DFT results

With PBEsol, we obtain for a (0001)-oriented slab of Co (about 10 Å thick, with iron in place of the outermost cobalt) a vacuum work function of 5.12 eV.
With r²SCAN+SOC, we obtain for the Ir3Zn7(110) surface (#12) (14.7 Å slab) a vacuum work function of 4.37 eV.